With PBE0@PBE, we obtain for InAlN2 (Pna21) a calculated lowest direct bandgap of 3.223 eV. In experiments on Al0.5In0.5N (alloy, wurtzite, P63mc), the optical gap is 2.56 eV (film, sputtered on sapphire, degenerate n-type 10^20-10^21 cm-3, Burstein-Moss shifted).